According to SOGGA, triclinic copper tungstate (+3% strain along the [001] axis, no transverse cell relaxation) has a DOS near EF (about ±0.4 eV) of 0.393 states/eV per atom, a strain energy of 3.929 meV/atom and a σ (uniaxial, tension positive) of 4.194 GPa.